First-principles data

formula, space group, method, energy relative to zinc blende [meV/atom]
silicon carbide, "P-6m2, hexagonal", PET-OMAD-S (machine-learned potential), 1300